Q: What does DFT (r2SCAN) give for a neutral V_{Mn} center in ZrMnGe [Pnma] (Mn-rich)?
A: The energy of formation is 1.7 eV.

Task: estimate the r²SCAN+rVV10 result for a neutral V_{I} center in tetragonal CsAuI3 perovskite [I4/mmm] (I-rich).
Answer: energy of formation 1.1 eV

Task: estimate the DFT (r2SCAN) result for a neutral V_{Ca} center in CaAg3Ga2 [Cmmm] (Ca-rich).
Answer: energy of formation 2.7 eV

Q: What does r²SCAN+rVV10 give for a neutral V_{Ga} center in Y6GaSe2S3 [C2/m] (Ga-rich)?
A: The energy of formation is 2.3 eV.

Q: What does r²SCAN+rVV10 give for a neutral V_{S} center in InGeS3 [P-31m] (S-rich)?
A: The energy of formation is 1.7 eV.

Q: What does r²SCAN+rVV10 give for a neutral Te vacancy in CdAlSbTe [Pmn21] (Te-rich)?
A: The energy of formation is 2.9 eV.

Task: estimate the DFT (r2SCAN) result for a neutral V_{Mo} center in MoAl4 [Cm] (Mo-rich).
Answer: energy of formation 2.6 eV

Q: What does DFT (r2SCAN) give for a neutral V_{Cu} center in BaCu2Se2 [I4/mmm] (Cu-rich)?
A: The energy of formation is 0.0 eV.

Q: What does DFT (r2SCAN) give for a neutral V_{O} center in NaLuTi2O6 [Pmn21] (O-rich)?
A: The energy of formation is 5.5 eV.

Task: estimate the DFT (r2SCAN) result for a neutral V_{Ca} center in Ca4HfN4 [P-1] (Ca-rich).
Answer: energy of formation 5.5 eV

Task: estimate the r²SCAN+rVV10 result for a neutral V_{Cd} center in Hg2Cd3SeS4 [Cm] (Cd-rich).
Answer: energy of formation 3.3 eV

Task: estimate the r²SCAN+rVV10 result for a neutral V_{Cd} center in Mg2CdZn2Se5 [Imm2] (Cd-rich).
Answer: energy of formation 3.9 eV

Task: estimate the DFT (r2SCAN) result for a neutral V_{Cu} center in LaCuS3 [P21] (Cu-rich).
Answer: energy of formation 0.9 eV

Task: estimate the DFT (r2SCAN) result for a neutral V_{Ca} center in Ca2Ag7 [Cmcm] (Ca-rich).
Answer: energy of formation 2.2 eV

Task: estimate the HSE06+D3 result for a neutral V_{Se} center in DyBiSe3 [R3m] (Se-rich).
Answer: energy of formation 2.5 eV

Q: What does r²SCAN+U give for a neutral O vacancy in Pb2Mn2CrO9 [P-1] (O-rich)?
A: The energy of formation is 2.1 eV.

Task: estimate the DFT (r2SCAN) result for a neutral V_{Ca} center in CaNiIrSi2 [I-4m2] (Ca-rich).
Answer: energy of formation 3.3 eV

Task: estimate the r²SCAN+rVV10 result for a neutral Ag vacancy in Ag2HgSnSe3S [Cm] (Ag-rich).
Answer: energy of formation 0.5 eV

Task: estimate the DFT (r2SCAN) result for a neutral V_{Ni} center in ZrNiHg [Cmcm] (Ni-rich).
Answer: energy of formation 1.6 eV

Q: What does DFT (r2SCAN) give for a neutral V_{Te} center in Ge5Te6 [R-3m] (Te-rich)?
A: The energy of formation is 0.5 eV.

Q: What does DFT (r2SCAN) give for a neutral V_{N} center in InGaN2 [Pmc21] (N-rich)?
A: The energy of formation is 1.5 eV.

Q: What does DFT (r2SCAN) give for a neutral V_{Zn} center in kesterite-type Ag2ZnGeS4 (Zn-rich)?
A: The energy of formation is 3.5 eV.

Task: estimate the r²SCAN+rVV10 result for a neutral V_{S} center in BaHfS3 [Pnma] (S-rich).
Answer: energy of formation 3.6 eV

Q: What does DFT (r2SCAN) give for a neutral v_{Zn} center in Zn2VN3 [Cmc21] (Zn-rich)?
A: The energy of formation is 4.8 eV.